compound	space group	functional	highest spin magnetic moment among all atomic sites [Bohr magnetons]
Lu2Ru2O7	Fd-3m, No. 227	HSEsol	1.408